Computed values

compound; space group; system; theory; formation energy [eV per atom]
ZrTaV2GeSi; Pm, #6; 2:2 superlattice; PBEsol; -0.65
NbIr3; P63/mmc, #194; -; PET-OMat-S (machine-learned potential); -0.61